formula	symmetry	case	theory	result
TaRuH	Pmma	(001) face	r2SCAN+rVV10	specific surface energy 1.67 J m⁻²
CaAuAl2	Cmcm	-	r2SCAN	ρ_calc 6.02 g/cm³; energy relative to competing phases -1 meV atom⁻¹; DOS at EF 0.30 per eV per atom
TaO(PO4)	P4/n	hydrogen at an interstitial site (H_i)	the study of a defect (r2SCAN, against HSE06's band edges, with one trapped carrier's self-interaction removed)	defect formation enthalpy at mid-gap EF under the growth conditions most favourable to the defect 0.28 eV
VCu2Ga5	I4/mmm	-	r2SCAN	volume per atom 14.2 Å³/atom
KLaIr4Ga4	P4/mmm	-	PBE	net magnetic moment μ 0.00 Bohr magnetons per atom
GaN: the GaN(10−10) surface with 1 Ga and 4 H added, structure 9ca1e5	-	-	PBEsol	energy relative to the starting structure -2.29 eV
Be3Te2Br2	I-42d	-	r2SCAN+rVV10	calculated band-gap energy 3.25 eV
UIn5	Cmmm	-	r2SCAN	net magnetic moment μ 0.00 Bohr magnetons per atom